First-principles data

According to r2SCAN, Ni₃CoRh₂Ti₂ in Fmmm has a magnetic moment per atom of 0.3 μB/atom. At the DD-PBE0 level, Bi₅SbWO₁₂ in P1 (under biaxial strain of +3% in the (010) plane) shows a calculated E_gap of 3.6 eV. According to r²SCANh+SOC, Hg₂Ag₄Si₂Te₅Se₃ in P1 has an Ag₂HgSiTe₄–Ag₂HgSiSe₄ mixing energy (Pmn21 endmembers as reference) of 9.031 meV per atom. According to SevenNet-0 (machine-learned potential), Pd₂Mn in C2/m (remark: not the ground state) has a volume of 15 Å³ per atom.